We ran rev-vdW-DF2 on r²SCAN+rVV10 geometries on one Cr atom on free-standing pristine monolayer 1T-ZrS2 (remark: the same calculation in r2SCAN+rVV10 missed its lab check) and found that its adsorption energy at the most stable site, relative to the isolated atom (positive = bound) is 3.01 eV.

When an In atom (bonded to 5 O; to 6 O without the defect; 2.53 Å from the defect) at an O vacancy holding one H (charge +1; as H on metal; the missing O was bonded to 2 In and 2 Zn; nearest metals In at 2.1 Å, Zn at 2.2 Å, In at 2.5 Å, Zn at 2.7 Å and Zn at 2.7 Å) in In-Zn-O in the amorphous phase (In:Zn at. ratio 1:3) is calculated with r2SCAN (remark: such values missed their lab check, which had only other elements; a learned potential made the glass), the ¹¹⁵In nuclear quadrupole coupling constant (C_Q) is 140 MHz and the quadrupole asymmetry parameter η is 0.86.

We ran transition-state theory on optB88-vdW//r²SCAN+rVV10 on tetrakis(dimethylamido)hafnium adsorbed on a full inhibitor layer of acetic acid (bound by AcOH + OH* → C2H3O2* + H2O; 5.7 per nm²) on w-CoO(0001) with a bridging OH density of 5.7 × 10¹⁴ cm⁻² (Co native oxide model) (1.40 nm² cell, gas at 10 Pa) (remark: not checked against measurements; this method nearly closes the oxide's gap; with estimated vibrations) and found that its log10(θ) at adsorption-desorption equilibrium for the intact molecule, 250 °C, reactions ignored is -8.9.

We ran r2SCAN on an Cu atom dissolved interstitially in amorphous HfAl2O5 (charge -1, mean over cells' lowest sites) (remark: a learned potential made the glass) and found that its Cu Bader charge is -0.35 e and its net spin magnetization is 0 Bohr magnetons.

We ran rev-vdW-DF2 on cyclo[CH2CHCHCHCHCH] on the (111) face of C54 TiSi2, Si-terminated and found that its adsorbate net charge from Bader charge analysis is -0.51 e, its adsorption-induced work function shift Δφ for a surface area of 1.36 nm² per adsorbate is -0.41 eV and its highest adsorbate normal-mode frequency (harmonic approximation) is 3097 1/cm.

When the reaction H(g) + H* → H2(g) (abstraction by a radical) at a surface Ge atom next to Ge on (2×1) phase of H-covered Si(001) (2.36 nm² cell) is calculated with r²SCAN+rVV10, the zero-point correction to ΔE_rxn, from the separated reactants to the separated products is 0.07 eV.

When an In atom (bonded to 5 O; to 6 O without the defect; 2.72 Å from the defect) at interstitial H (charge +1; as a hydroxyl; nearest metals Ga at 2.4 Å, Zn at 2.5 Å, In at 2.7 Å, Ga at 2.8 Å and In at 3.1 Å) in am-InGaZnO4 is calculated with r2SCAN (remark: such values missed their lab check, which had only other elements; a learned potential made the glass; the sign means little, as η is near 1), the ¹¹⁵In nuclear quadrupole coupling constant (C_Q) is -373 MHz and the quadrupole asymmetry parameter η is 0.95.

When the reaction C2F3O2* + H2 → CF3COOH + H* at a full inhibitor layer of CF3COOH (bound by CF3COOH + OH* → C2O2F3* + H2O; 0.7 per nm²) on methylated amorphous SiO2 (a model of SiOCH), with 2.8 Si-CH3 and 1.4 OH per nm² (1.45 nm² cell, gas at 10 Pa) is calculated with transition-state theory on optB88-vdW//r²SCAN+rVV10 (remark: r2SCAN+rVV10 missed its lab check on layers' densities and losses; one patch of a glass that a learned potential made; the slab may have a lower form), the lg(r_net / s⁻¹) per site, competing pathways excluded, T = 150 °C is -19.4, the lg(r_net / s⁻¹) per site, competing pathways excluded, T = 250 °C is -15.3, the lg(r_net / s⁻¹) per site, competing pathways excluded, T = 350 °C is -12.5 and the lg(r_net / s⁻¹) per site, competing pathways excluded, T = 450 °C is -10.5.

When the aqueous cleavage of the Zr-O bond of Zr(OH)2F-OZr(OH)3 (a cluster model of ZrO2) by HF with H3O⁺ (3 further explicit waters, etchant at 1 mol/L, its parts already together, a path on which the metal first binds the new group) is calculated with ωB97M-V/SMD//B3LYP-D4 (remark: this method missed its lab check; in ωB97M-V/SMD it lies below a neighboring minimum, so is no barrier from that side; includes the metal's uptake of water; the metal may hold too few waters; forms with a further bridge, which can be much lower, were left out), the Gibbs free energy of TS3 (2 H transfers) relative to the separated reactants at 25 °C is -130.4 kJ mol⁻¹.

When *SiCl2CH2CHCH2 → *SiClCH2CHCH2 + *Cl on CoSi2(111) (Si-terminated) is calculated with rev-vdW-DF2 (remark: this method missed its lab check), the reaction barrier measured from the adsorbed reactant is 0.43 eV.

When F on O's site next to a vacancy of N in Si2N2O in Cmc21 (charge +1, spin 1/2, about C1 symmetry, nucleus: F with 1 Si at 1.66 Å, part of the defect, 3.23 Å from the atom with the most spin) is calculated with HSE06 (remark: this charge is never the stable one; in a test radical the isotropic part was over 25% off the all-electron value), the principal fluorine-19 hyperfine coupling closest to zero is 103 MHz, the principal value of A(¹⁹F) with the second-largest magnitude is 103 MHz, the ¹⁹F principal hyperfine coupling constant (largest in magnitude) is 153 MHz and the core-polarisation correction to a_iso(¹⁹F) is -7.74 MHz.

When the reaction Pt(CH3)2(Cp)* → Pt(CH3)(Cp)* + CH3* on Si-terminated PtSi(011) (axes b < a < c) is calculated with RPBE//rev-vdW-DF2 (remark: the barrier may be far too high, as the path may not begin at the reactant's lowest pose), the reaction barrier measured from the adsorbed reactant is 0.57 eV.